amorphous In-Ga-O with In:Ga = 3:1, O atom (neighbours In at 2.12 Å (which has 5 O), In at 2.13 Å (5 O), In at 2.21 Å (5 O), In at 2.44 Å (6 O); 1.59 Å from the defect) at an O vacancy (charge +2; the missing O was bonded to 3 In; nearest metals In at 2.3 Å, In at 2.4 Å, In at 2.5 Å, In at 2.8 Å and Ga at 3.7 Å), 1 eV smearing, energy calibration from the experimental ZnO peak position; r2SCAN with half a core hole (remark: such values missed their lab check; a learned potential made the glass); onset of the O K-edge absorption (where the cross-section reaches 0.25 Mb): 531.44 eV; centroid of the O K-edge absorption (over 528 to 548 eV): 538.40 eV; peak energy of the O K-edge absorption (1st of 4 peaks): 533.8 eV; peak energy of the O K-edge absorption (2nd of 4 peaks): 539.4 eV; peak energy of the O K-edge absorption (3rd of 4 peaks): 542.0 eV; peak energy of the O K-edge absorption (4th of 4 peaks): 546.6 eV
[Ni(NH3)3(OH)(H2O)2]+ (solvent: water), six-coordinate octahedral, total spin 1; B3LYP-D4/C-PCM with no outer waters; O-H bond length of the most positive H: 0.970 Å; zero-point energy: 460.1 kJ/mol; coordination number of Ni: 6
orthorhombic HfO2 (space group Pca2_1, No. 29), interstitial hydrogen, charge 0, spin 1/2, about C1 symmetry, nucleus: Hf with 7 O at 2.04 to 2.32 Å and 1 H at 2.30 Å, 2.3 Å from the atom with the most spin; DFT-HSE06 (remark: hardly checked against measurements for such a metal; this charge is never the stable one; the electron may be partly the host's own; the orbital term is left out, and may be large; the isotropic part lacks core polarization); principal ¹⁷⁷Hf hyperfine value (smallest in size): -4.31 MHz; principal ¹⁷⁷Hf hyperfine value (middle in size): -11.1 MHz; principal ¹⁷⁷Hf hyperfine value (largest in size): -12.3 MHz
conversion of CuO(Me-amd) adsorbed on Cu(111) into surface-bound Cu(Me-amd) and one oxygen adatom, Me-amd: N,N'-dimethylacetamidinate; r2SCAN+rVV10//rev-vdW-DF2 (remark: the same calculation in rev-vdW-DF2 missed its lab check); activation barrier from the adsorbed reactant: 0.84 eV
free pair of neutral bromine and indium atoms, lowest electronic state found, relative to the separated-atom limit; scalar-relativistic LDA (remark: not checked against measurements); interaction energy (1.3 Å apart): 50.93 eV; interaction energy (1.4 Å apart): 32.64 eV; interaction energy (1.5 Å apart): 20.30 eV; interaction energy (1.6 Å apart): 11.88 eV; interaction energy (1.8 Å apart): 2.199 eV; interaction energy (2 Å apart): -2.220 eV
non-crystalline In–Ga–Zn oxide with [In]:[Ga]:[Zn] = 5:1:3, In atom (bonded to 5 O at 2.03 to 2.22 Å), defect-free, melt-quenched sample 2; r2SCAN with semicore states (remark: such values missed their lab check, which had only other elements; a learned potential made the glass); quadrupole coupling C_Q of ¹¹⁵In: -228 MHz
GaAs(100)-(2×2), ending in As dimers with one H each, surface As atom (bonded to 2 Ga and As; level with the surface's top heavy atom; one of 4 alike); PBEsol ΔSCF on r2SCAN+rVV10 geometries (remark: its lab check passed, but had no case like this); core-level As 3d5/2 binding-energy shift (relative to the substrate's own line): 0.07 eV
reaction C3H8NO2S⁺(aq) ⇌ C3H7NO2S(aq) + H⁺(aq), ligand, in any protonation state: L-cysteinate; PBE0-D3(BJ)/SMD//B3LYP-D4 with no outer waters and a literature proton hydration energy (remark: the same calculation in ωB97M-V/SMD missed its lab check; the method's mean absolute error on like measurements is 3.8 log units); pKa at 25 °C: 1.9
cubic Li2PtIn (space group F-43m, No. 216), single-crystalline, (110) top surface, in-plane current with I ⟂ [1-10], specularity parameter p = 0 at all surfaces; r2SCAN + a Boltzmann size-effect model (remark: not checked against measurements; its bulk resistivity comes from a calculation that missed its lab check); square-wire resistivity at 295 K (5 nm wide): 30.9 μΩ cm; square-wire resistivity at 295 K (10 nm wide): 19.6 μΩ cm; square-wire resistivity at 295 K (20 nm wide): 13.9 μΩ cm
amorphous In-Ga-Zn oxide (In:Ga:Zn = 1:4:1), Zn atom (bonded to 4 O; 3.34 Å from the defect) at an O vacancy (charge 0; the missing O was bonded to 3 Ga; nearest metals Ga at 1.6 Å, Ga at 1.7 Å, Ga at 2.4 Å, Ga at 2.8 Å and Ga at 3.2 Å); LAK on r2SCAN geometries (remark: such values missed their lab check; a learned potential made the glass); quadrupole coupling C_Q of ⁶⁷Zn: 18.6 MHz
the reaction TaCp(CO)3* → TaCp(CO)2* + CO* on Si-terminated TaSi2(10-12); RPBE//rev-vdW-DF2 (remark: the surface itself rearranges; the barrier may be far too high, as the path may not begin at the reactant's lowest pose; an earlier saddle may be higher); activation barrier from the adsorbed reactant: 0.50 eV
hcp Ru (space group P63/mmc), Zr on Ru's site next to a vacancy of Ru, in the lowest form on its migration path; DFT-r2SCAN (remark: a rival form or path lies close; the same calculation in PBEsol missed its lab check); lowest principal value of the elastic dipole (positive if it expands the crystal): 1.0 eV; middle principal value of the elastic dipole (positive if it expands the crystal): 3.9 eV; highest principal value of the elastic dipole (positive if it expands the crystal): 11.1 eV
reaction AlH2(dmap)* → AlH(dmap)* + H* on Al-terminated θ-CuAl2(001), dmap: 1-dimethylamino-2-propoxide; RPBE//rev-vdW-DF2; activation barrier from the adsorbed reactant: 0.67 eV; energy of the transition state relative to the gas-phase reactant: -0.49 eV
Si-doped InAs (F-43m, 6.6×10²⁰ cm⁻³, 3.7% of In sites substituted), regular array of uncharged dopant atoms, r2SCAN+rVV10-optimized cell of the undoped host, spin-orbit effects omitted; HSE06 on r2SCAN geometries (remark: not checked against measurements); Fermi level above the conduction band edge (undoped host with as many electrons in rigid bands): 1.391 eV; density of states at the Fermi level (undoped host with as many electrons in rigid bands): 3.3e+21 per eV per cm³
ZnSe, interstitial molybdenum; r2SCAN with HSE06 band edges (remark: a lower state may be missing; such peaks were too low in GaN); emission peak if radiative (hole capture at charge +1): 1.01 eV
gas-phase dissociation Ir(dmae)2 → Ir(dmae) + dmae, dmae: 2-dimethylaminoethoxo; ωB97M-V//ωB97X-D3(BJ) (remark: not checked against measurements); bond dissociation energy at 0 K: 5.82 eV
elementary step CH3I* + * → CH3* + I* on Al3Ti(110) with Al termination; optB88-vdW//rev-vdW-DF2 (remark: not checked against measurements); reaction energy (each species adsorbed separately): -1.34 eV
reaction Al(CH3CH(CH2)CH3)* + H* → Al* + CH3CH(CH3)CH3* on Al-terminated γ-TiAl(110); optB88-vdW//rev-vdW-DF2 (remark: this method puts whole depositions too far uphill); reaction energy (each species adsorbed separately): 0.85 eV
uncharged 180° domain wall in an SnS-type monolayer of SnSe, started between two rows, two walls per 6 cells; r2SCAN+rVV10 (remark: not checked against measurements; the wall may be at a saddle, and functionals differ widely); wall energy (negative if stripes are preferred): 44.91 meV/Å; peak polar displacement between the walls as a share of the uniform layer's: 0.82
one Ar atom on free-standing monolayer h-BN with a four-atom hole (one N and its three neighbours) whose 6 rim atoms each carry one H, at the saddle point for passage through the sheet; r2SCAN+rVV10; harmonic wavenumber of the guest with the sheet held still (highest mode): 251 cm-1; harmonic wavenumber of the guest with the sheet held still (2nd highest mode): 228 cm-1
non-crystalline In–Ga–Zn oxide with [In]:[Ga]:[Zn] = 10:1:1, O atom (bonded to 3 In and 1 Zn; 2.74 Å from the defect) at interstitial H (charge +1; as a hydroxyl; nearest metals In at 2.6 Å, In at 2.6 Å, Ga at 2.7 Å, In at 3.1 Å and Zn at 3.2 Å); DFT-r2SCAN (remark: not checked against measurements; a learned potential made the glass; without the cell's charged background, about 0.2 eV higher per unit of positive charge; with the core hole its sign may differ); initial-state O 1s binding-energy shift (relative to its element's mean in the defect-free film): 0.28 eV; initial-state O 1s binding-energy shift (relative to the same atom without the defect): 0.00 eV
gaseous HfOI2, name: diiodooxohafnium; ωB97X-D3(BJ); harmonic wavenumber (mode 1 of 6 in ascending order): 8 cm-1; harmonic wavenumber (mode 2 of 6 in ascending order): 50 cm-1; harmonic wavenumber (mode 3 of 6 in ascending order): 158 cm-1; harmonic wavenumber (mode 4 of 6 in ascending order): 183 cm-1; harmonic wavenumber (mode 5 of 6 in ascending order): 253 cm-1; harmonic wavenumber (mode 6 of 6 in ascending order): 971 cm-1
forward reaction of the aqueous equilibrium H2O2 + [Ga(OH)3(NH2)]⁻ ⇌ NH3 + [Ga(OH)3(OOH)]⁻, in pure water, 1 M undissociated molecules, continuum solvation only; LC-ωPBE-D3(BJ)/SMD//B3LYP-D4 (remark: checked against only a few measurements); Gibbs energy of reaction at 25 °C: -45.2 kJ/mol
the reaction Ni(iPr-amd)2* → Ni(CH3CH(CH3)NC(CH2)NCH(CH3)CH3)(iPr-amd)* + H* on Ni/Si-terminated NiSi(111) precovered with 2.6 Si per nm², 1.54 nm² cell, iPr-amd: N,N'-diisopropylacetamidinate; optB88-vdW//rev-vdW-DF2 (remark: the same calculation in rev-vdW-DF2 missed its lab check on clean surfaces' barriers); energy of the transition state relative to the gas-phase reactant: -1.12 eV